First-principles data

[HSE06+D3(BJ)] trigonal TaHfSe₃Te (P3m1), V_Se⁰ defect (site 3 of 3), 24-atom supercell: N(E) within ~0.4 eV of EF = 0.298 states/eV per atom
[HSE06] triclinic Ga₇N₂P₂As₃ (P1): theoretical largest energy gap near the Fermi level = 1.157 eV, theoretical energy gap between occupied and unoccupied states = 1.157 eV
[MVS] AgS2 (Fmmm), sheet, 2 layers: ionization potential = 5.7 eV
[r2SCAN+D3(BJ)-ATM] Na2Li2CaBi2 (R-3m), (11-20) surface, 12.3 Å film: E_surf = 0.6 J/m²
[r2SCAN+D3(BJ)-ATM] orthorhombic perovskite zinc metagermanate, Si_Ge defect, site fraction 1/8: energy of substitution = -2.8 eV
[PBEsol] Mn2Cr6Co (Immm): density = 8.103 g/cm³, mean NN distance = 2.398 Å, lattice parameter along the a axis = 2.802 Å, lattice constant b = 8.350 Å, length of lattice vector c = 8.422 Å, mean separation ⟨d⟩ between manganese and its 12 closest neighbors = 2.547 Å
[HSE06] AuCuNi3Sn2 (Cm), (010) surface, 5.9 Å film (remark: doubtful: it includes the strain energy of another functional's geometry): E_surf = 1.1 J/m²
[rMS-RPBEl] MnFe2CoPt2 (P4mm) (remark: doubtful: it includes the strain energy of another functional's geometry): enthalpy of formation = -0.1 eV atom⁻¹
[PET-OMat-S (machine-learned potential)] orthorhombic tantalum niobium cobalt silicide TaNbCoSi₂ (Imm2): Hill shear modulus = 127.2 GPa, Hill-averaged Young's modulus = 317.2 GPa, enthalpy of mixing ΔH_mix from the Immm end members Nb₂CoSi₂ and Ta₂CoSi₂ = -1.637 meV atom⁻¹, polycrystalline Poisson's ratio ν (Hill average) = 0.247, longitudinal sound velocity vl (polycrystalline) = 6.452 km s⁻¹, vt (polycrystal) = 3.739 km s⁻¹
[PET-OMat-S (machine-learned potential)] cubic yttrium silver palladium oxide YAgPd₆O₈ (Pm3̄), Hᵢ⁰ defect, 32 atoms per supercell, pure elements as reference: energy of formation = 0.6 eV
[HSE06] orthorhombic ordered In₀.₅Ga₀.₅P₀.₂₅As₀.₇₅ (Fmm2): theoretical largest energy gap near the Fermi level = 0.877 eV, theoretical energy gap between occupied and unoccupied states = 0.877 eV
[HSE06] cubic titanium indium nitride Ti₆In₂N (Fm3̄m), (111) surface, 9.5 Å thick layer: N(E) within ~0.2 eV of EF = 0.613 states/eV per atom
[r2SCAN] tetragonal K₄Mg₄As₂BiSb (I4mm): average volume per atom = 30 A^3/atom
[rev-vdW-DF2] orthorhombic tungsten aluminum oxide WAlO₄ (Cmmm), Lu_W defect, 12.5% Lu substitution: N(E) within ~0.4 eV of EF = 0.073 states/eV per atom
[LDA] orthorhombic AlOCl (aluminum chloride oxide) (Pca2₁): harmonic mean of the directional hole effective masses = 1.603 m_e
[MEAM (force field)] rhombohedral intermetallic Pd₃Ni₄ (R3m) (remark: without LO-TO splitting): highest phonon wavenumber at q = 0 (without LO–TO splitting) = 285 cm-1
[PET-OMat-S (machine-learned potential)] tetragonal intermetallic WPtCu (P4/nmm) (remark: without LO-TO splitting): highest phonon wavenumber at q = 0 (without LO–TO splitting) = 221 cm-1
[MACE-MPA-0 (machine-learned potential)] Ta3NbCo8Al4 (Pm-3m): Hill shear modulus = 69.91 GPa, Hill-averaged Young's modulus = 190.6 GPa, highest phonon frequency at q = 0 for the cell used in the calculation = 336.1 cm-1, enthalpy of mixing ΔH_mix from the Fm3̄m end members NbCo₂Al and TaCo₂Al = -1.101 meV atom⁻¹, polycrystalline Poisson's ratio ν (Hill average) = 0.363, longitudinal sound velocity vl (polycrystalline) = 5.771 km s⁻¹
[SCAN] trigonal CdTlSbCl₆ (P312), (112̄0) surface, 10.2 Å thick layer: conduction band minimum below the vacuum level = 3.7 eV
[v2-sregTM] Mg3Ga (Pm-3m), (311) surface, 11.7 Å film: N(E) within ~0.2 eV of EF = 0.415 states/eV per atom
[optB88-vdW] ordered Mg₀.₈Zn₀.₂Ag, (110) slab, t ≈ 9 Å, outermost Mg atoms replaced with Cd (remark: doubtful): N(E) within ~0.2 eV of EF = 0.283 states/eV per atom
[HSE06] tetragonal intermetallic Sc₅PtIn₄ (P4/mmm) (remark: doubtful: it includes the strain energy of another functional's geometry): enthalpy of formation = -0.7 eV atom⁻¹
[PBEsol+DMFT] tetragonal scandium rhodium cobalt boride ScRh₂CoB (P4/mmm): largest persistent d-electron local moment in the paramagnet = 0.701 μB, maximum instantaneous local moment of a d shell = 1.504 μB
[r2SCAN+SOC] NaCd4As3 (R-3m), Hg substituting for Cd (3-fold site), 1 in 16 (remark: doubtful: it includes the strain energy of another functional's geometry): energy of substitution = 0.3 eV
[PET-MAD-S 1.6+D3(BJ) (machine-learned potential)] rhombohedral sodium lithium lead antimonide Na₂Li₂PbSb₂ (R3̄m): enthalpy of formation = -0.5 eV atom⁻¹
[PBEsol+D3] monoclinic Lu₂Si₂O₇ (lutetium disilicate) (P2₁/c), (010) surface, 10.6 Å thick layer: conduction band minimum below the vacuum level = 2.5 eV
[PBEsol+DMFT] orthorhombic intermetallic Ni₄Au₃Al (Fmmm): largest persistent d-electron local moment in the paramagnet = 0.163 μB, maximum instantaneous local moment of a d shell = 0.987 μB, effective mass enhancement = 1.679
[r2SCAN+rVV10] monoclinic ordered InP₀.₅As₀.₅ (Cm), Fe_In defect (site 1 of 8), site fraction 1/16 (remark: doubtful: it includes the strain energy of another functional's geometry): energy of substitution = 1.4 eV
[LDA] tetragonal intermetallic Ti₂NbSn (P4₂/mmc), Hf_Nb defect, site fraction 1/8 (remark: doubtful: it includes the strain energy of another functional's geometry): energy of substitution = 0.0 eV
[r2SCAN+rVV10] Au4Ag5InSn2 (P3m1), neutral Sn-on-In antisite, 48-atom cell: N(E) within ~0.4 eV of EF = 0.289 states/eV per atom
[PBEsol] rhombohedral intermetallic Sc₄RhPd₂Ag (R3̄m), (101̄0) surface, 6.7 Å thick layer: theoretical energy gap = 0.0 eV
[SevenNet-l3i5 (machine-learned potential)] cubic intermetallic AuNiBi (F4̄3m), Ag_Ni defect, site fraction 1/8: energy of substitution = 0.3 eV